- ordered Zr3In0.5Al0.5 in Pm-3, Ga dopant on an Al site, 1 in 4: DFT (LDA) (remark: doubtful: it includes the strain energy of another functional's geometry) substitution energy E_sub -0.27 eV
- ordered AlP0.4As0.2Sb0.4 in Imm2, neutral As-on-Sb antisite, 70-atom cell, from the pure elements: PET-OMAD-S+D3(BJ) (machine-learned potential) defect formation energy -0.71 eV
- NbS8Se2Sn4 in P-3m1, Cl dopant on a Se site, 1 in 6: HSE06+D3(BJ) N(E) within ~0.4 eV of EF 0.189 states/eV per atom
- AlCTi2 MAX phase in P63/mmc, N dopant on a C site, 1 in 8: hybrid DFT (HSE06) substitution energy E_sub -1.88 eV
- Co3Cu2NiPt2Ru8 in I4mm: DFT (r2SCAN) (remark: doubtful: the cell isn't fully relaxed) volume per atom 12.9 Å³ per atom
- AgCl6CrRb2 in R-3, Se dopant on a Cl site, 1 in 18: r2SCAN+rVV10 maximum spin magnetic moment on a single atom 2.855 μB
- InSbTe4 in C2/m, (010) surface, 4.3 Å film: mBEEF valence band maximum below the vacuum level 4.53 eV
- AgF4Rh in Cmmm, Pd dopant on a Rh site, 12.5% Pd: rVV10 net spin magnetic moment per cell 0.957 μB, maximum spin magnetic moment on a single atom 0.622 μB